DFT results

At the PET-OMat-S (machine-learned potential) level, MnFePtNi [P4mm] (remark: not the ground state) shows an elastic constant C11 of 123.4 GPa, an elastic constant C12 of 216.2 GPa, an elastic constant C13 of 128.2 GPa, an elastic constant C33 of 204.2 GPa and an elastic constant C44 of 84.65 GPa.

At the r²SCAN level, Au$_{3}$Sn [Fm-3m] shows a formation energy of 0.03 eV/atom.

According to SCAN+rVV10, ZrS$_{2}$ [P6$_{3}$mc] (-1% biaxial strain in the (0001) plane) (remark: doubtful: the result may have an error that comes from the set-up or the analysis) has an electron effective mass of 0.73 m_e.

According to SevenNet-0 (machine-learned potential), Sn$_{2}$GeC [I-42d] has a bulk modulus of 77 GPa.

According to HSE06, UCu$_{2}$Sn$_{2}$ [P4/nmm] (remark: doubtful: it includes the strain energy of another functional's geometry) has a formation energy of -0.32 eV/atom.

According to HSE06+D3(BJ), C$_{12}$H$_{12}$O$_{4}$ [C2/m] has a theoretical smallest direct gap of 6.119 eV.

At the r²SCAN level, Cu₄Pb₄SSe₄Te [P1̄, No. 2] shows a volume of 23.8 Å³/atom.

According to rev-vdW-DF2, MoPt$_{2}$Se$_{3}$Te$_{3}$ [P3m1] has a theoretical band gap of 0.00 eV.

According to PBEsol, Cs$_{2}$PuCl$_{6}$ [P-3m1] has a largest spin moment on one atom of 3.954 μB.

According to MVS, CBrN [R3m] (remark: doubtful) has an electron effective mass of 1.03 m_e.

According to HSE06, Mg$_{2}$BeCd$_{3}$Se$_{6}$ [P3m1] has a volume of 26.1 Å³/atom.

According to WC, SrNbPO$_{2}$ [P4/mmm] has a density of states within about 0.2 eV of the Fermi level of 0.117 states/eV per atom.

According to LDA, LaPbBi$_{2}$ [P4/mmm] has an elastic constant C44 of 37.01 GPa, a Poisson's ratio (Hill average) of 0.340, a longitudinal speed of sound in a polycrystal of 2.887 km/s, a transverse speed of sound in a polycrystal of 1.422 km/s and an elastic Debye temperature of 154.3 K.

At the MACE-MPA-0 (machine-learned potential) level, ZrAlFe$_{2}$Ir$_{2}$Ga$_{2}$ [P-4m2] (remark: without LO-TO splitting) shows a highest zone-center phonon of 283 cm-1.

According to r²SCAN, a freestanding sheet of K$_{2}$O (on the lattice of Tl2O) has a theoretical band gap of 0.00 eV.

At the PBEsol level, MoCo$_{3}$Si$_{4}$ [R3] (-3% biaxial strain in the (10-10) plane) shows a theoretical band gap of 0.00 eV.

At the PBEsol level, Ir$_{4}$Co$_{4}$Si$_{3}$Ge [Pm] shows a formation energy of -0.41 eV/atom.

According to WC, PtC$_{2}$O$_{4}$ [P2$_{1}$/c] has a hole mass (harmonic mean over directions) of 1.624 m_e.

At the HSE06 level, Ag$_{2}$B$_{2}$SSe$_{3}$ [C2] (C2 order with 33% unlike pairs) shows a formation energy of -0.20 eV/atom.

According to LDA, Hf5Te4 [I4/m] (+3% shear strain between [001] and [100]) has a theoretical band gap of 0.00 eV.

According to SevenNet-0 (machine-learned potential), UFeGa$_{5}$ [P4/mmm] (+3% uniaxial strain along [110]) has an energy relative to the unstrained cell of 3.690 meV/atom and a uniaxial stress, positive in tension of 2.285 GPa.

According to SCAN+rVV10, Fe$_{2}$Mn$_{3}$Pt$_{2}$Ni [Pmm2] (+3% biaxial strain in the (001) plane) has a density of states within about 0.2 eV of the Fermi level of 0.935 states/eV per atom, a spin polarisation near the Fermi level of 2.26 % and a largest spin moment on one atom of 3.407 μB.

According to LDA, Cs$_{3}$H$_{2}$F [Immm] (remark: doubtful) has an electron effective mass of 0.84 m_e.

At the LDA level, Mg$_{6}$ZnAl [P4/mmm] shows a theoretical band gap of 0.00 eV.